{"compound": "ScAgSe2", "space_group": "P4/mmm, #123", "method": "PBE", "ΔE_f [eV/atom]": -0.94}
{"compound": "YInTeSe", "space_group": "Ima2, #46", "method": "r2SCAN", "ΔE_f [eV/atom]": -1.11}
{"compound": "AlGaAsSb", "space_group": "P3m1, #156", "system": "+1.6% biaxial strain parallel to (0001)", "method": "r2SCAN", "elastic strain energy [meV per atom]": 5.951, "mean in-plane normal stress in the tension-positive convention [GPa]": 2.302}
{"compound": "Mo4SSeTe6", "space_group": "Pm", "system": "-1% uniaxial strain along [010]", "method": "PBE+D3(BJ)", "atomic volume [Å^3/atom]": 22.5}
{"compound": "TiYGe", "space_group": "P4/nmm, #129", "system": "under biaxial strain of +2.4% in the (001) plane, other dimensions fixed", "method": "PBEsol", "density of states N(E) averaged over approximately E_F ± 0.2 eV [states/eV per atom]": 1.059, "elastic strain energy [meV per atom]": 14.56, "mean in-plane normal stress in the tension-positive convention [GPa]": 5.012}
{"compound": "CuLiS", "space_group": "P63/mmc, #194", "method": "r2SCAN", "computed direct gap E_g,dir [eV]": 1.308}
{"compound": "SnSrO2", "space_group": "P21/m, #11", "system": "applied [001]–[010] shear of +0.75%", "method": "PBEsol", "elastic strain energy [meV per atom]": 0.118, "shear stress τ [GPa]": 0.230, "harmonic mean of the directional hole effective masses [m_e]": 2.952}
{"compound": "AlCu", "space_group": "Pm-3m, #221", "method": "PBEsol", "density [g/cm³]": 5.811, "mean nearest-neighbour distance [angstrom]": 2.561, "lattice parameter a [angstrom]": 2.958, "⟨d_NN⟩ (Cu site, 8-fold coordination) [angstrom]": 2.561, "lab value": "AlCu (body-centered orthorhombic): density = 5.13 g/cm³"}
{"compound": "Al4SbAs3", "space_group": "P-43m, #215", "method": "PBEsol", "computed direct gap E_g,dir [eV]": 0.664}
{"compound": "GaInCdO4", "space_group": "Imma, #74", "system": "under biaxial strain of -2.25% in the (100) plane, other dimensions fixed", "method": "LDA", "computed direct gap E_g,dir [eV]": 1.044}
{"compound": "Cs6O2ICl", "space_group": "P-6m2, #187", "method": "RPBE", "remark": "doubtful: it includes the strain energy of another functional's geometry", "ΔE_f [eV/atom]": -1.20}
{"compound": "Al3PAs2", "space_group": "Imm2, #44", "system": "-1.5% [010] uniaxial strain, lateral dimensions fixed", "method": "PBEsol", "mean nearest-neighbour distance [angstrom]": 2.388, "shortest P–X distance (X in the first shell) [angstrom]": 2.357, "distance from P to its farthest first-shell neighbor [angstrom]": 2.382}